Computed values

GGA-PBEsol predicts that chlorine at the oxygen position (Cl(O)) (site 4 of 6) in ZrW2O8 (Pmn21, orthorhombic) (1 in 32) has a M_tot per cell of 1 μ_B and a highest spin moment of any atom of 0.265 μ_B. r²SCAN gives nitrogen at the oxygen position (N(O)) (4-fold site) in Ca2PtO4 (Cmmm, orthorhombic) (1 in 16) a M_tot per cell of 1 μ_B and a highest spin moment of any atom of 0.554 μ_B. DFT-LDA predicts that a neutral vacant manganese site (Vac(Mn)) (11-fold site) in CaMn6As4 (P-6m2, hexagonal) (33-atom cell) (remark: not the ground state; doubtful: the result may owe much to the strain of another method's geometry) has a M_tot per cell of 50.57 μ_B and a highest spin moment of any atom of 3.550 μ_B. r²SCAN+rVV10 gives a neutral oxygen self-interstitial (O(i)) in LaNiO6At (P312, trigonal) (27-atom cell) (remark: doubtful: the cell isn't fully relaxed) a M_tot per cell of 1.996 μ_B and a highest spin moment of any atom of 0.141 μ_B. r²SCAN gives Cr substituting for Zn in ZnGa2O4 (I41/amd) (1 in 4) a M_tot per cell of 3.959 μ_B. GGA-PBEsol predicts that zinc at the gold position (Zn(Au)) in Sc3CoAu2 (P4/mmm, tetragonal) (25% Zn) (remark: doubtful) has a M_tot per cell of 0.969 μ_B. DFT-LDA predicts that iridium at the magnesium position (Ir(Mg)) in CaIrO3-type MgGeO3 (1 in 6) has a M_tot per cell of 0.958 μ_B and a highest spin moment of any atom of 0.650 μ_B. r²SCAN predicts that lead at the vanadium position (Pb(V)) in Cs2VBr6 (Fm-3m, cubic) (1 in 4) has a M_tot per cell of 3 μ_B and a highest spin moment of any atom of 1.168 μ_B. GGA-PBEsol predicts that a neutral vacant phosphorus site (Vac(P)) (next to 2 Os and 2 P) in α-OsP4 (30-atom cell) (remark: doubtful: the moment doesn't fit the electron count, so bands are partly filled on this k-mesh) has a M_tot per cell of 0.832 μ_B and a highest spin moment of any atom of 0.121 μ_B. rMS-RPBEl predicts that cadmium at the indium position (Cd(In)) (site 2 of 2) in Sc3In2Al3N8 (R3m, rhombohedral) (25% Cd) (remark: doubtful) has a M_tot per cell of 0.435 μ_B and a highest spin moment of any atom of 0.327 μ_B. DFT-LDA predicts that lithium at the silicon position (Li(Si)) in SiO2 (I-42d, tetragonal) (25% Li) has a M_tot per cell of 3 μ_B and a highest spin moment of any atom of 0.426 μ_B. AM05 predicts that Pt substituting for V in tetragonal zircon BiVO4 (I41/amd) (1 in 6) has a M_tot per cell of 1 μ_B and a highest spin moment of any atom of 0.362 μ_B. r²SCAN+rVV10 predicts that vanadium at the chromium position in K2MgH4Cr2O10 (P-1, triclinic) (1 in 6) has a M_tot per cell of 1 μ_B and a highest spin moment of any atom of 0.648 μ_B. HSE12 gives a neutral vanadium self-interstitial in Mo3VTe8 (Pmm2, orthorhombic) (24-atom cell) (remark: doubtful) a M_tot per cell of 1.024 μ_B and a highest spin moment of any atom of 1.920 μ_B. r²SCAN gives germanium at the aluminum position (Ge(Al)) in Rh2O3(II)-type Al2O3 (1 in 16) (remark: doubtful: the cell isn't fully relaxed) a M_tot per cell of 1 μ_B and a highest spin moment of any atom of 0.248 μ_B. GGA-PBEsol predicts that cobalt at the titanium position (Co(Ti)) in LT-TiPtGe (1 in 8) (remark: doubtful: the moment doesn't fit the electron count, so bands are partly filled on this k-mesh) has a M_tot per cell of 3.864 μ_B and a highest spin moment of any atom of 2.136 μ_B. r²SCAN+rVV10 gives tin at the vanadium position (Sn(V)) in ScVO4 (Cmcm, orthorhombic) (1 in 6) a M_tot per cell of 1 μ_B and a highest spin moment of any atom of 0.369 μ_B. BEEF-vdW predicts that Co substituting for Cu (8-fold site) in CuFeSb (R3m) (1 in 8) (remark: doubtful) has a M_tot per cell of 16.64 μ_B. DFT-LDA gives bismuth at the silver position (Bi(Ag)) in AgAlS2 (P3m1, trigonal) (1 in 9) (remark: doubtful: the moment doesn't fit the electron count, so bands are partly filled on this k-mesh) a M_tot per cell of 1.377 μ_B and a highest spin moment of any atom of 0.298 μ_B. r²SCAN+D3(BJ) predicts that titanium at the indium position (Ti(In)) in HgInAsSe (R3m, rhombohedral) (1 in 7) has a M_tot per cell of 0.926 μ_B and a highest spin moment of any atom of 0.749 μ_B. PBEsol+SOC predicts that Ti substituting for Mg (site 1 of 3) in wadsleyite (Mg2SiO4) (Imma) (1 in 8) has a M_tot per cell of 2 μ_B, a highest spin moment of any atom of 1.516 μ_B and a largest orbital moment magnitude on any atom of 0.033 μ_B. GGA-PBEsol predicts that Sn substituting for Bi in GdBiO4 (C2/c) (1 in 4) has a M_tot per cell of 27 μ_B and a highest spin moment of any atom of 6.841 μ_B. r²SCAN predicts that As substituting for Te in RbK2TeH (P4/mmm) (1 in 8) has a M_tot per cell of 1 μ_B and a highest spin moment of any atom of 0.735 μ_B. GGA-PBEsol gives silicon at the aluminum position (Si(Al)) (site 1 of 3) in In5Al3As8 (R3m, rhombohedral) (1 in 9) (remark: doubtful: it relaxed to a cell whose proportions differ from the given one's by over 8%) a M_tot per cell of 0.375 μ_B and a highest spin moment of any atom of 0.061 μ_B. r²SCAN+D3(BJ)-ATM predicts that Ag substituting for Hg (site 1 of 2) in LiHg2AlSe4 (I-4) (1 in 10) has a M_tot per cell of 1 μ_B and a highest spin moment of any atom of 0.128 μ_B. GGA-PBEsol predicts that iodine at the sulfur position (I(S)) (site 2 of 2) in a sheet of W3MoS4Te4 (1 in 12) (remark: doubtful) has a M_tot per cell of 0.477 μ_B and a highest spin moment of any atom of 0.056 μ_B. AM05 gives bismuth at the silicon position (Bi(Si)) in LiGaSi2O6 (C2/c, monoclinic) (1 in 8) a M_tot per cell of 1 μ_B and a highest spin moment of any atom of 0.216 μ_B. GGA-PBEsol gives a neutral vacant zinc site (Vac(Zn)) (site 4 of 6) in Zn3SSe2 (P3m1, trigonal) (36-atom cell) (remark: doubtful) a M_tot per cell of 0.174 μ_B and a highest spin moment of any atom of 0.024 μ_B. r²SCAN gives cobalt at the iron position (Co(Fe)) in eldfellite (NaFeS2O8) (1 in 4) (remark: not the ground state) a M_tot per cell of 19 μ_B and a highest spin moment of any atom of 4.088 μ_B. PBEsol+SOC predicts that a neutral Ac vacancy in MgAc2O4 (I4/mmm) (35-atom cell) (remark: doubtful: the moment doesn't fit the electron count, so bands are partly filled on this k-mesh) has a M_tot per cell of 1.939 μ_B, a highest spin moment of any atom of 0.191 μ_B and a largest orbital moment magnitude on any atom of 0.010 μ_B. DFT-LDA predicts that a neutral N vacancy in Cs2LiCoC6N6 (Fm-3m) (32-atom cell) has a M_tot per cell of 1 μ_B and a highest spin moment of any atom of 0.841 μ_B. r²SCAN+D3(BJ) gives a neutral vacant phosphorus site (Vac(P)) (site 1 of 5) in In3Ga5P5As3 (Pmm2, orthorhombic) (32-atom cell) (remark: doubtful) a M_tot per cell of 0.481 μ_B and a highest spin moment of any atom of 0.051 μ_B.